Calculated properties

Q: What does r2SCAN molecular dynamics give for the recoil ejection of TiF2 from the surface of initially bare TiN(100), with N replaced by 3 F at 1.4 per nm² (9.158 eV recoil along the outward surface normal applied to TiF2 as a unit, bridging ligands included, 4 Ti-N and 4 F-Ti surface bonds, Ti 1.79 Å beneath the topmost atom, 0.71 nm² supercell, T = 0 K, single MD trajectory)?
A: The force pulling the TiF2 fragment back toward the surface at 137.66 fs is 0.40 eV/Å, the force pulling the TiF2 fragment back toward the surface at 171.34 fs is 0.26 eV/Å and the force pulling the TiF2 fragment back toward the surface at 207.83 fs is 0.22 eV/Å.